DFT results

formula & system & method & remark & log10 k at 100 °C (high-pressure limit, k in cm³ molecule⁻¹ s⁻¹) & log10 k at 200 °C (high-pressure limit, k in cm³ molecule⁻¹ s⁻¹) & log10 k at 300 °C (high-pressure limit, k in cm³ molecule⁻¹ s⁻¹) & log10 k at 400 °C (high-pressure limit, k in cm³ molecule⁻¹ s⁻¹) \\
\hline
the gas-phase reaction Hf(N(CH3)2)4 + cyclo[NHSiH2NHSiH2] → Hf(cyclo[NSiH2NHSiH2])(N(CH3)2)3 + HN(CH3)2 & second reactant: a molecular model of a silazane ring of two Si; surface modeled: silicon nitride & transition-state theory with Eckart tunneling on r²SCAN-D4//ωB97X-D3(BJ) & not checked against measurements; a structure keeps a stray imaginary mode; overstated, as the saddle lies below the reactants & -14.5 & -14.8 & -14.8 & -14.9 \\
gas-phase reaction NH3 + cyclo[OSiH2OSiH2] → NH2SiH2OSiH2OH & second reactant: a molecular model of a siloxane ring of two Si; surface modeled: silica & transition-state theory with Eckart tunneling on CCSD(T)//ωB97X-D3(BJ) & not checked against measurements & -19.4 & -18.0 & -17.1 & -16.4 \\
homogeneous gas-phase protolytic reaction between TaCl$_{5}$ and H$_{2}$O$_{2}$ producing Ta(OOH)Cl$_{4}$ and HCl & - & transition-state theory with Eckart tunneling on CCSD(T)//ωB97X-D3(BJ) & the same calculation in ωB97M-V missed its lab check on rates; its basis overbinds saddles with such heavy atoms, so the barrier is probably too low & -16.1 & -15.7 & -15.3 & -15.0 \\
homogeneous gas-phase protolytic reaction between Al(CH$_{3}$)$_{3}$ and H$_{2}$O$_{2}$ producing Al(CH$_{3}$)$_{2}$(OOH) and CH$_{4}$ & - & transition-state theory with Eckart tunneling on CCSD(T)//ωB97X-D3(BJ) & the same calculation in ωB97M-V missed its lab check on rates; overstated, as the saddle lies below the reactants & -13.7 & -13.7 & -13.6 & -13.5 \\